DFT results

[hybrid DFT (HSE06)] beta-N4Si3, Re-for-Si substitution (Re_Si), total spin moment of 1 μB in the -4 charge state and 2 μB in the -5 charge state, with a metastable structure in the -4 charge state (remark: one charge is never the lowest (negative U); a lower electronic state was found; an unsure charge correction; such values missed their lab check): full width at half maximum of the emission band at 0 K for electron capture at charge -4 = 0.50 eV, spectral width of the emission at T = 0 K (h⁺ capture, initial q = -5) = 0.48 eV
[r2SCAN + Landauer transport] fcc Cu (bottom) / fcc Rh (top) interface on (111) planes, mean of 3 small samples, listed from the bottom up, matched at 13:12 surface cells, strained by up to 1.1%, each crystal's close-packed rows turned from the last one's by 16°, with about 25% of the atoms exchanged at random between the two interfacial planes (remark: this method missed its lab check on sharp joins of pure metals; the mixing is imposed, and needn't be stable; it has moments that may be an artifact): specific resistance (resistance × area) = 0.634 fΩ m²
[hybrid DFT (HSE06)] cuprite (Cu2O), interstitial H (H_i), ground-state structure at each charge state q (remark: the supercell may bias an open shell's anisotropy; not checked against measurements): P_min (q = 0), lowest principal value of the elastic dipole tensor P_ij (P > 0 for expansion) = 1.2 eV, second-largest principal component of the elastic dipole tensor for charge state 0 (positive if the defect expands the lattice) = 1.2 eV, largest eigenvalue of the defect force-dipole tensor at charge 0 (positive when the defect expands the lattice) = 3.1 eV
[RPBE//rev-vdW-DF2] dissociation of adsorbed CH3CH(CH3)CH3 into adsorbed CH3CH(CH2)CH3 and H on the Al/Sc-terminated Al3Sc(111) surface: TS energy vs. gas-phase reactant = 1.81 eV
[HSE06 ΔSCF on r2SCAN+rVV10 geometries] hydroxylated (-111) surface of monoclinic HfO2 with 2.3 terminal and 2.3 bridging OH groups per nm², surface Hf atom (bonded to 6 O, and to Ru of the adsorbate; 1.9 Å below the adsorbate-free surface's top heavy atom) beside the adsorbed product of the step O-H* + Ru(EtCp)2 → O-Ru(EtCp)* + EtCpH, 0.76 nm⁻² coverage (remark: its lab check passed, but had no case like this; its calibration, in a metal, may not carry over; the product may have lower forms; less sure for a transition metal in a compound): Hf 4f7/2 BE (vs. E_vac of the adsorbate-free surface, one-point calibration to experiment) = 21.00 eV
[PBE0-D3(BJ)//ωB97X-D3(BJ)] gas-phase dissociative ionization e⁻ + Zr(NMe2)(OH) → Zr(NMe2) + OH⁺ + 2 e⁻ (remark: not checked against measurements; a ground state's spin is unsure): thermodynamic threshold energy at 0 K = 18.40 eV
[rev-vdW-DF2] cyclo[CH(SiCl)CHCHCHCH](ad) → C5H5(ad) + SiCl(ad) step on the Si termination of hexagonal MoSi2(10-11): Si–C distance in the transition state, breaking bond = 2.89 Å, ν_imag of the transition state (magnitude, slab frozen) = 33 cm-1, net atomic Bader charges summed over the adsorbate in the transition state = -0.97 e, ΔZPE‡ (forward) = -0.04 eV
[DFT (r2SCAN)] diamond (C), substitutional Ru atom (Ru_C), charge state q = 0: off-centre shift of ruthenium relative to the lattice site = 0.00 Å
[rev-vdW-DF2] Ir(cyclo[CCHCHCHCH]) adsorbed on Si-terminated IrSi(011) (axes b < a < c) (remark: this method missed its lab check): formation energy referenced to solid Ir and gas-phase CH4 and H2 = 5.60 eV
[ωB97M-V/SMD//B3LYP-D4] second transition state in the aqueous cleavage of the Si-N bond of Si(OH)3-NHSiH3 (a cluster model of silicon nitride) by F⁻, 3 further explicit waters, etchant at 1 mol/L, associative path; at this point: H transfer: Wiberg bond index (WBI) for the Si-N bond to the departing group = 0.49, IAO charge on the central Si atom = 1.87 e, IAO partial charge of the leaving nitrogen atom = -1.05 e
[hybrid DFT (HSE06)] diamond cubic Si (Fd-3m), B on Si's site next to a vacancy of Si, net spin 0 μB at charge +1 and 1 μB at charge 0 (remark: such barriers missed their lab check, and real ones can be far lower): Marcus electron-capture barrier, q = +1 = 0.63 eV, classical h⁺ capture barrier (CCD curve crossing, q_initial = 0) = 0.02 eV, hole capture barrier from Marcus theory (initial charge state 0) = 0.00 eV
[RPBE on rescaled rev-vdW-DF2 geometries] out-diffusion of hydrogen at the (111) face of platinum, most weakly bound atom of a 14.8 atoms/nm² H adlayer (7 per cell), the rest remaining adsorbed, from its most stable site at a depth of 2.15–4.3 Å to its most stable subsurface site within 2.15 Å of the surface (remark: not checked against measurements): overall classical barrier height (ZPE excluded) = 0.07 eV
[optB88-vdW//r2SCAN+rVV10] pristine TiN(100), reaction [C4H9S]* + W(CO)6 → [C4H9S]W(CO)5* + CO at a full inhibitor layer of butanethiol (bound by BuSH → C4H9S* + ½ H2; 5.6 per nm²), less one molecule per cell,, 1.78 nm² supercell (remark: not checked against measurements; other bonds change too; the reference layer relaxed to a lower form; the separated products may be too high): ΔE_rxn (separated reactants → separated products) = 1.74 eV
[HSE06 on r2SCAN+rVV10 geometries] a free-standing (001) film of 3 cation layers cut from rutile (P42/mnm) TiO2, bare, held to its symmetry (remark: not checked against measurements; keeps its phase only while its symmetry is held; the k-mesh can miss a band edge): bulk-referenced electron affinity (average of the two surfaces) = 3.16 eV
[B2GP-PLYP-D3(BJ)//ωB97X-D3(BJ)] TaH2F3 → TaH2F2 + F (gas phase) (remark: not checked against measurements): 0 K bond dissociation energy = 5.80 eV
[hybrid DFT (HSE06)] doubly H-occupied O vacancy in amorphous gallium zinc oxide (Ga/Zn = 1/5) (remark: a learned potential made the glass; not checked against measurements): standard deviation over sites of the lowest single-hop migration barrier for H moving between metal atoms, charge state 0 = 0.43 eV, standard deviation across sites of the minimum single-step activation energy for 2 M–H → M–H + OH (M = metal, q = 0) = 0.43 eV, site-to-site spread (1σ) in the lowest elementary-step reaction barrier from two metal-coordinated H to H2 at charge 0 = 0.45 eV
[B3LYP-D4/C-PCM] first intermediate in the cleavage of the In–O bond of the In2O3 cluster model In(OH)2(H2O)-OIn(OH)2(H2O) by H2SO4 in aqueous solution, 3 further explicit waters, etchant at 1 mol/L, its parts already together, a path on which the metal first binds the new group; at this point: with the bond whole and a new group other than water on the metal: r(In–O_leaving) = 2.172 Å
[B2GP-PLYP-D3(BJ)//ωB97X-D3(BJ)] gaseous GeCl3(dmp), name: trichloro(3-dimethylaminopropyl)germane (remark: not checked against measurements): vertical IP = 8.93 eV, IE_ad = 7.83 eV, adiabatic electron affinity (EA_a) = 1.20 eV, vertical detachment energy of the anion = 2.81 eV
[RPBE//r2SCAN+rVV10] Mo(100) + 20.2 F/nm² (adsorbed on the bare surface), removal of one surface atom as MoF4(g), 0.79 nm² surface cell (remark: not checked against measurements; a rebuilt layer, which a real surface needn't reach; an upper bound; r2SCAN+rVV10's magnetism here may be an artefact): removal energy of the most easily removed site found, with surface species providing any ligands = 0.75 eV
[DFT (r2SCAN)] TaC (Fm-3m), interstitial O, most stable site, O next to 1 C: minimum O-C distance = 1.37 Å, O offset from the nearest ideal C position = 0.94 Å
[DFT-LDA] polar orthorhombic (Pca21) HfO2 with Ta on 12.5% of the cation sites and N on 6.25% of the anion sites, stress-free, one quasi-random Hf28Ta4O60N4 cell (remark: not checked against measurements): unit-cell parameter a = 5.171 Å, unit-cell dimension along the b axis = 4.959 Å, cell length c = 4.992 Å
[PBEsol on rescaled r2SCAN geometries] Au (Fm-3m, No. 225), freestanding 0.95-nm-thick (111)-oriented thin film, 4 ML, T = 300 K, I ∥ [10-1] (remark: not checked against measurements): ballistic Landauer conductance per unit width at μ − E_F = -0.2 eV = 11.5 G₀/nm, ballistic Landauer conductance per unit width at μ − E_F = -0.1 eV = 11.6 G₀/nm, ballistic Landauer conductance per unit width at μ − E_F = +0.1 eV = 11.8 G₀/nm, ballistic Landauer conductance per unit width at μ − E_F = +0.2 eV = 11.9 G₀/nm
[rev-vdW-DF2//r2SCAN+rVV10] GaMe adsorbed on α-cristobalite SiO2(101) with 4.9 single silanols per nm², coverage 0.61 per nm², intact (remark: the same calculation in r2SCAN+rVV10 missed its lab check; at best metastable, as a reacted form is lower in r2SCAN+rVV10): binding energy to the surface (negative if bound) = -0.59 eV
[DFT (PBEsol)] single-layer SnS sheet with the SnS-type lattice, +2% uniaxial armchair strain, no in-plane Poisson relaxation, optimization started from the polar phase (remark: not checked against measurements): VBM relative to the vacuum level above = -4.521 eV, CBM vs. vacuum (top surface) = -3.286 eV
[ωB97M-V without VV10//ωB97X-D3(BJ)] gaseous Hf(MeCp)Me(OMe), name: methoxo(methyl)(methylcyclopentadienyl)hafnium (remark: not checked against measurements): average static electronic dipole polarizability = 21.2 Å^3
[ωB97M-V/SMD//B3LYP-D4] scission of the germanium–oxygen bond in Ge(OH)3-OSiH3 (a molecular model for the oxide of SiGe) by HF in water, 3 extra explicit H2O, [etchant] = 1 M, associative pathway (remark: this method missed its lab check): gas-phase electronic contribution to ΔG‡ at 25 °C = -42.3 kJ mol⁻¹, solvation contribution to the Gibbs free energy of activation (implicit solvent, 25 °C) = 12.9 kJ mol⁻¹, ΔZPE‡ at 25 °C = 6.6 kJ mol⁻¹, thermal enthalpy correction to ΔG‡ (excluding ZPE) at 25 °C = -3.3 kJ mol⁻¹, −TΔ‡S (25 °C) = 60.7 kJ mol⁻¹
[transition-state theory on r2SCAN+rVV10] otherwise clean AlN(11-20), reaction NH2* → NH* + H* (decomposition of an adsorbed fragment; the group's H moves to a surface N atom that is three or more bonds from its site, and its N atom bonds to a surface Al atom that is two bonds from its site) at two bonded surface atoms (Al-NH2 and N-H), 1.07 nm² supercell (remark: this method missed its lab check on barriers): log₁₀(k/s⁻¹) for barrier crossing at 1100 °C = 6.3, log₁₀(k/s⁻¹) for barrier crossing at 1350 °C = 7.3, log₁₀(k/s⁻¹) for barrier crossing at 1600 °C = 8.0
[PBEsol ΔSCF on r2SCAN+rVV10 geometries] clean α-Al2O3(0001) surface, Mg atom (bonded to 3 C, and to 3 O of the surface) of intact adsorbed MgCp2, 0.73 nm⁻² coverage (remark: its lab check passed, but had no case like this; partly dissociated, with a bond stretched by over 18%; its calibration, in a metal, may not carry over): Mg 2p3/2 BE (vs. E_vac of the adsorbate-free surface, one-point calibration to experiment) = 55.24 eV
[r2SCAN + transition-state theory with r2SCAN vibrations] LuSi (Cmcm, No. 63), 0.2 atomic percent excess lutetium (remark: this method missed its lab check on diffusion in compounds; a lower path may exist): activation energy for net-transport (not tracer) diffusion of Lu along the b axis at 300 °C = 4.13 eV, log10 D_Lu (cm²/s) at 100 °C, ∥ b, net transport, not tracer = -57.9, log10 D_Lu (cm²/s) at 300 °C, ∥ b, net transport, not tracer = -38.5, log10 D_Lu (cm²/s) at 400 °C, ∥ b, net transport, not tracer = -33.1, pre-exponential factor of the net-transport (non-tracer) diffusion coefficient of Lu along the b axis = 0.008 cm²/s, activation volume for net-transport (non-tracer) diffusion of Lu along the b axis = 0.79 atomic volumes
[HSE06 on r2SCAN geometries] melt-quenched amorphous InGaZnO4 (quench rate 270 K/ps), Ga atom (bonded to 5 O; 3.61 Å from the defect) at an O vacancy holding two H (charge 0; as two H on metals; the missing O was bonded to 3 Zn; nearest metals Zn at 1.6 Å, Zn at 2.1 Å, Zn at 2.3 Å, Zn at 3.1 Å and In at 3.7 Å) (remark: such values missed their lab check; a learned potential made the glass): ⁷¹Ga C_Q = 15.2 MHz
[hybrid DFT (HSE06)] antiperovskite AlNTi3, r2SCAN-relaxed structure (remark: the lattice has imaginary phonons at 295 K in one or more functionals): product of bulk resistivity and electron mean free path, ρ₀λ, for constant mean free path = 21.3 ×10⁻¹⁶ Ω m²
[rev-vdW-DF2] Si0.5Ge0.5(100), with OH on each dimer's Si and H on its Ge, on alternate sides of the row, band of the Si-O stretch of OH bonded to Si (mixed with the motion of the slab's own bonds; bend of OH bonded to Si; the higher in wavenumber of 2 such; one mode per cell), cell area 1.2 nm² (remark: one random arrangement of the alloy): harmonic wavenumber = 854 cm-1